DFT results

Formula, Case, Functional, Remark, log10 k_fwd [s⁻¹] at 125 °C, log10 k_fwd [s⁻¹] at 400 °C, log10 of the reverse rate per second at 125 °C, log10 of the reverse rate per second at 400 °C
"near-interface Ga dangling bond backed by three N, SiO2 on the polar faces of GaN", "0.7 Å into the GaN from interface 1, the Ga face, (0001), of GaN against SiO2, total charge 0, reaction: among the atoms of Ga-F + H2O, a step that breaks Ga-F, Ga-O and Ga-O and forms Ga-O, Ga-O and Ga-F", HISS + transition-state theory with a kT/h prefactor, one path at one site in one model; a more direct path may be much lower; not checked against measurements, 9.5, 11.1, -9.4, 0.0